compound  space group  case  method  result
NiTi2  Fd-3m  La-on-Ti substitution (14-fold site), 1 out of 16  r²SCAN  a-axis lattice constant 11.36 Å; mean dopant-site bond length (CN = 14) 3.021 Å; relative change in mean atomic volume 3.207 %
Ga2In2P3As  Fmm2  Sn-on-Ga substitution, 1 out of 8  r²SCAN  a-axis lattice constant 8.138 Å; b 8.189 Å; lattice parameter c 11.56 Å; mean dopant-site bond length (CN = 4) 2.602 Å; relative change in mean atomic volume 2.408 %
β-PbO  Pbcm  Ta substituting for Pb, 1 in 16  r2SCAN+rVV10  a-axis lattice constant 5.970 Å; b 5.498 Å; lattice parameter c 4.689 Å; mean dopant-site bond length (CN = 4) 1.953 Å; relative change in mean atomic volume -0.265 %
Ta3Ti2C5  R-3m  Nb substituting for Ti, 25% Nb  r²SCAN  a-axis lattice constant 3.134 Å; lattice parameter c 38.28 Å; mean dopant-site bond length (CN = 6) 2.233 Å; relative change in mean atomic volume 0.976 %